Calculations on conduction electrons in iridarsenite (IrAs₂) (space group P2₁/c) with r²SCAN + spin-orbit coupling (remark: The undoped crystal's own electrons and holes change the coefficient by 10 μV/K or more up to 10¹⁹ per cm³ at 900 K, and the second set's often at heavier doping and lower temperature too. Those values hang on the gap, and on giving electrons and holes the same relaxation time. r2SCAN usually makes a gap too narrow. HSE06 gives these bands a gap of 1.28 eV) yield a S at carrier concentration 1e+18 cm⁻³ and T = 600 K of -649 μV K⁻¹, a S at carrier concentration 1e+19 cm⁻³ and T = 600 K of -454 μV K⁻¹, a S at carrier concentration 1e+20 cm⁻³ and T = 600 K of -269 μV K⁻¹ and a S at carrier concentration 1e+21 cm⁻³ and T = 600 K of -146 μV K⁻¹.

Calculations on MgAlO(PO₄) (space group P2₁/c) with r²SCAN yield a vibrational free energy at 50 K of 96 meV/atom, a vibrational free energy at 100 K of 95 meV/atom, a vibrational free energy at 200 K of 89 meV/atom, a vibrational free energy at 298 K of 78 meV/atom, a vibrational free energy at 600 K of 12 meV/atom and a vibrational free energy at 1000 K of -126 meV/atom.